Calculations on the oxygen vacancy near the interface of a HfO2/SiO2 bilayer on (001)-oriented Si0.75Ge0.25 strained to the lattice parameter of Si (0.1 Å into the amorphous SiO2 from interface 1, the upper (001) face of Si0.75Ge0.25 against SiO2, at a site bonded to 2 Si) with HISS (remark: one site in one model; shallow levels aren't counted) yield an equilibrium defect charge state across the full band gap of Si0.75Ge0.25 of 0.00 e.
Calculations on an O dangling bond (backed by one Si) near the interface of SiO2 on Si0.75Ge0.25(001) strained to Si (d_int = 5.4 Å (in a-SiO2, from interface #1)) with DFT-HSE06 (remark: one site in one model; shallow levels aren't counted) yield an equilibrium defect charge state across the full band gap of Si0.75Ge0.25 of -1 e.